DFT results

Formula & Space group & System & Method & Remark & Result \\
\hline
ordered HgS$_{0.5}$Se$_{0.5}$ & I$\bar{4}$2d & (110) surface plane, 6.4 Å thick film & LDA & - & ionization energy 5.5 eV \\
Y2Co12P7 & P-6 & Sc substituting for Y (15-fold site), 1 in 4 & r2SCAN & doubtful: the cells may differ in a second way, such as a distortion that only some of them made, so their differences needn't come from the stated change & total magnetic moment per cell 14.26 μB \\
avogadrite (KBF$_{4}$) & Pnma & (100) surface plane, 4.3 Å thick film & r2SCAN & - & surface energy 0.2 J m⁻² \\
ScTe & P63/mmc & - & r2SCAN+rVV10 & - & DOS within ~0.4 eV of E$_{F}$ 0.634 states/eV per atom \\
MnV$_{2}$ZrO$_{6}$ & R3 & $\mathrm{Mn_{Zr}}$[0] center, 40 atoms/cell & PBEsol & - & calculated HOMO-LUMO gap 0.000 eV \\
ScPd$_{8}$ & C2/m & - & PBEsol & - & DOS within ~0.4 eV of E$_{F}$ 1.004 states/eV per atom \\
Fe2NiZnN & P4/mmm & - & r2SCAN & - & lattice parameter along the a axis 3.767 Å; unit-cell parameter c 3.809 Å \\
MgScAu2Si2 & P-6m2 & neutral Si vacancy, 24-atom cell, from the pure elements & PET-OMat-S (machine-learned potential) & - & formation energy 1.4 eV \\
AgSn$_{2}$Sb & R$\bar{3}$m & - & PET-OMat-S (machine-learned potential) & - & mean atomic volume 27 Å3/atom \\
Mg$_{6}$SnO$_{8}$ & Fm$\bar{3}$m & $\mathrm{Cu_{Mg}}$ center, sublattice concentration 1/24 & optB86b-vdW+U & - & total magnetic moment per cell 0.998 μB; largest local magnetic moment (spin contribution) 0.759 μB \\
BaVF$_{6}$ & R$\bar{3}$ & (11$\bar{2}$0) surface plane, 7.4 Å thick film & HSE06 & - & calculated band gap E$_{g}$ 3.4 eV \\
BaCuSF & P4/nmm & (100) surface, 4.0 Å film & r2SCAN & - & surface energy 0.6 J m⁻² \\
MnPdNiGa & I$\bar{4}$m2 & (100) surface plane, 5.7 Å thick film & MGGAC & - & magnetization M 1.2 μ_B/atom \\
chalcopyrite AgInS2 & I-42d & Y substituting for Ag, 1 in 8 & r2SCAN & - & substitution energy E$_{sub}$ -1.6 eV \\
Zn6Hg2S6TeSe & Imm2 & - & PET-OMAD-S (machine-learned potential) & - & arithmetic mean of the Voigt and Reuss shear moduli 25.06 GPa; E$_{VRH}$ 66.64 GPa; maximum zone-centre vibrational frequency of the computational cell 314.3 cm-1; energy relative to the composition-weighted average of Zn$_{3}$HgS$_{3}$Se and Zn$_{3}$HgS$_{3}$Te in their Amm2 forms 1.814 meV/atom; VRH Poisson's ratio 0.330; polycrystalline longitudinal sound velocity 4.194 km s⁻¹ \\
Hf2CuAs4 & P-4m2 & neutral Cu vacancy, 28-atom cell, from the pure elements & r2SCAN & - & formation energy 0.5 eV \\
ordered W$_{0.25}$Mo$_{0.75}$Se$_{2}$ & Imm2 & $\mathrm{Mo_{i}}$[0] center, relative to the pure elements, supercell of 24 atoms & HSE06 & doubtful: it includes the strain energy of another functional's geometry & formation energy 3.4 eV \\
MgPb$_{4}$Se$_{5}$ & C2/m & - & r2SCAN & - & formation energy -0.8 eV/atom \\
Pd7InSb2As2 & C2/m & (001) surface, 15.1 Å film & SCAN+rVV10 & doubtful & DOS within ~0.2 eV of E$_{F}$ 0.420 states/eV per atom \\
KGdS$_{2}$ & R$\bar{3}$m & $\mathrm{N_{S}}$ center, 12.5% N-doped & PBEsol+SOC & doubtful & total magnetic moment per cell 26.83 μB; largest local magnetic moment (spin contribution) 6.732 μB; magnitude of the largest atomic orbital magnetic moment 0.027 μB \\
D022 TaNi$_{3}$ & - & - & PBEsol & - & formation energy -0.4 eV/atom \\
KGaH2 & Cmcm & - & HISS & - & m$_{e}$* 0.16 m0 \\
Cd$_{4}$HgZn$_{2}$S$_{7}$ & Cm & $\mathrm{P_{S}}$ center (site 3 of 7), sublattice concentration 1/21 & r2SCAN & - & substitution energy E$_{sub}$ 2.6 eV \\
Ag2HgGeS2Te2 & Fmm2 & - & HSE06 & doubtful: it includes the strain energy of another functional's geometry & formation energy -0.2 eV/atom \\